Simulation summary

methylated a-SiO₂ representing SiOCH, with surface densities of 2.8 nm⁻² for Si-CH₃ and 1.4 nm⁻² for OH, reaction O-H* + TiCl4 → O-TiCl3* + HCl, surface cell area 1.45 nm², p = 10 Pa; transition-state theory on optB88-vdW//r2SCAN+rVV10 (remark: not checked against measurements; one patch of a glass that a learned potential made; the slab may have a lower form); activation energy from the local Arrhenius slope for gaseous product desorption at 250 °C 0.32 eV; log10 k_des (k_des in s⁻¹) for the gaseous product at 250 °C 11.3
a-Si₃N₄ with 4.3 NH₂/nm² and 4.3 NH/nm², reaction NH2* + EtSH → SEt* + NH3 (EtSH = ethanethiol), surface cell area 1.16 nm², p = 10 Pa; transition-state theory on optB88-vdW//r2SCAN+rVV10 (remark: not checked against measurements; its edge-sharing tetrahedra may be unusually reactive; one patch of a glass that a learned potential made; the slab has a lower form); activation energy from the local Arrhenius slope for gaseous product desorption at 250 °C 0.42 eV; log10 k_des (k_des in s⁻¹) for the gaseous product at 250 °C 10.7
amorphous HfO2 with 6.7 OH per nm², reaction OH* + BuPO3H2 → O2P(OH)Bu* + H2O (BuPO3H2 = butylphosphonic acid), 1.19 nm² cell, gas at 10 Pa; transition-state theory on ωB97M-V//r2SCAN+rVV10 (remark: not checked against measurements; one patch of a glass that a learned potential made; with estimated vibrations); activation energy from the local Arrhenius slope for gaseous product desorption at 250 °C 0.52 eV; log10 k_des (k_des in s⁻¹) for the gaseous product at 250 °C 12.0
amorphous Al₂O₃ surface with an OH density of 7.2 nm⁻², reaction [C4H4N]* + MoCl5 → Cl* + [C4H4N]MoCl4 at a full inhibitor layer of pyrrole (bound by pyrrole + OH* → C4H4N* + H2O; 2.7 per nm²), less one molecule per cell,, surface cell area 1.11 nm², p = 10 Pa; transition-state theory on HSE06-D3(BJ)//r2SCAN+rVV10 (remark: not checked against measurements; in the adsorbed product the ligand only bridges to the surface; one patch of a glass that a learned potential made; the slab has a lower form; with estimated vibrations); activation energy from the local Arrhenius slope for gaseous product desorption at 400 °C 1.05 eV; log10 k_des (k_des in s⁻¹) for the gaseous product at 400 °C 10.6